First-principles data

hydroxylated monoclinic HfO2(-111), with 2.3 terminal OH and 2.3 bridging OH per nm², surface Hf atom (bonded to 7 O; 1.6 Å below the adsorbate-free surface's top heavy atom) beside intact adsorbed GeCl4, coverage 0.76 per nm² by r2SCAN on r2SCAN+rVV10 geometries (remark: at best metastable, as a reacted form is lower) -> ground-state QTAIM charge of Hf 2.69 e, Bader atomic charge q(Hf) in the core-hole final state, hole charge counted 2.83 e